First-principles data

Within r²SCAN+rVV10, RaEuCl4 (space group P4/mmm, tetragonal) is found to have an electron effective mass of 0.49 electron masses.

Within r2SCAN, Sr8La (space group I4/mmm) is found to have a mean Bader charge (Sr) of 0.34 e and a mean Bader charge (La) of -2.72 e.